When monoclinic Ta2 W5 (C2/m) (+2% biaxial strain in the (001) plane) is calculated with CHGNet 0.3.0 (machine-learned potential), the E_strain is 6.875 meV per atom and the avg. in-plane stress (+ = tension) is 3.428 GPa.